DFT results

With r2SCAN+rVV10, we obtain for a surface O atom (bonded to 3 Al, and to Ga of the adsorbate; 2.0 Å below the adsorbate-free surface's top heavy atom) beside intact adsorbed GaMe3 on a-Al2O3 (7.2 F/nm²) (coverage 0.90 per nm²) (remark: one small patch, and a learned potential made the glass; the surface is metastable, as it has a lower form; at best metastable, as a reacted form is lower; a bond of the surface opens) a length of the shortest oxygen–aluminum bond of 1.81 Å, a d_max(O–Al) of 1.92 Å and a distance from surface O to the bonded Ga atom of the adsorbate of 2.16 Å.